Q: What does PBEsol ΔSCF on r2SCAN geometries give for the F-H pair (F$_\text{S}$–H$_\text{i}$) in molybdenite (molybdenum disulfide) (space group P6$_{3}$/mmc) (2H polytype, at the measured lattice, charge 0, atom: Mo with 1 H at 1.64 Å and 5 S at 2.38 to 2.39 Å, 1.6 Å from the defect) (remark: such values missed their lab check, which had only other elements)?
A: The Mo 3d core-level binding energy shift from the defect-free crystal is -0.52 eV.

Q: What does ωB97X-D3(BJ) give for the transition state of the gas-phase ligand exchange IrCp(CO)2 + AlH3 → IrH(CO)2 + AlH2Cp (singlet path, step 1 of 2)?
A: The aluminum–carbon distance for the bond that the reaction forms is 2.40 Å and the Mayer bond order for the aluminum–carbon bond established in the course of the reaction is 0.40.

Q: What does harmonic transition-state theory on optB88-vdW//rev-vdW-DF2 give for the conversion of Ru(CH$_{2}$C(CH)CH$_{2}$)(CO)$_{3}$* to Ru(CO)$_{3}$* plus CH$_{2}$C(CH)CH$_{2}$* on the RuAl(100) slab terminated by aluminum (remark: the same calculation in rev-vdW-DF2 missed its lab check on barriers)?
A: The 200 °C forward rate constant, log10(k/s⁻¹) is 9.3, the 300 °C forward rate constant, log10(k/s⁻¹) is 10.0, the 400 °C forward rate constant, log10(k/s⁻¹) is 10.5 and the log10 of the reverse reaction rate per site in s⁻¹ at unit coverages and 300 °C is 2.3.

Task: estimate the r2SCAN result for the 12 O atoms (those within 4 Å of the defect) at an O vacancy (charge +2; the missing O was bonded to 2 In and 1 Ga; nearest metals In at 2.2 Å, In at 2.4 Å, Ga at 2.8 Å, Ga at 3.1 Å and Ga at 3.4 Å) in a-In-Ga-O (cation ratio In:Ga = 1:1) (remark: not checked against measurements; a learned potential made the glass; includes a lasting rearrangement of the glass; without the cell's charged background, about 0.2 eV higher per unit of positive charge).
Answer: mean initial-state ΔE$_{B}$(O 1s) relative to the same atoms with no defect 0.19 eV